With HSE06 hybrid DFT, we obtain for a near-interface H-decorated N_C defect in the polar-face SiO2/4H-SiC stack (3.9 Å deep in 4H-SiC, interface 1, Si-face (0001) 4H-SiC/SiO2) (remark: one site in one model; the passivant doesn't stay bonded at the defect; not checked against measurements) a ΔE_r for passivation at E_F = (E_c + E_v)/2 of 4H-SiC (atoms exchanged with H2 molecules, negative = exothermic) of 1.65 eV.